Calculated properties

Task: estimate the HSE06 on r2SCAN geometries result for a Ga atom (bonded to 4 O; 3.21 Å from the defect) at interstitial H (charge +1; as a hydroxyl; nearest metals Zn at 2.5 Å, In at 2.6 Å, Zn at 2.6 Å, Ga at 2.7 Å and Zn at 2.9 Å) in InGaZnO4 in a low-density amorphous state at 5.53 g/cm³ (remark: such values missed their lab check; a learned potential made the glass; the structure isn't a minimum in HSE06; includes a lasting rearrangement of the glass).
Answer: quadrupole coupling C_Q of ⁷¹Ga 16.5 MHz

Task: estimate the r2SCAN on r2SCAN+rVV10 geometries result for an F atom (in a molecule with no bond to the surface; bonded to Cl) of intact adsorbed ClF3 on non-crystalline SiO2 carrying 4.1 OH per nm² of surface (coverage 0.69 per nm²) (remark: one small patch, and a learned potential made the glass; the surface is metastable, as it has a lower form; less sure, as electrons probably drifted into a level that the hole pulls down).
Answer: Bader charge of F (with the core hole, counting its charge) 0.14 e and adsorbate's gain of Bader electrons with the core hole (which overstates the charge transfer) 0.34